DFT results

compound  symmetry  system  theory  surface energy per unit area [J/m²]
NbTi  I4_1/amd, no. 141  (110) surface, 4.6 Å film  MACE-MPA-0 (machine-learned potential)  1.8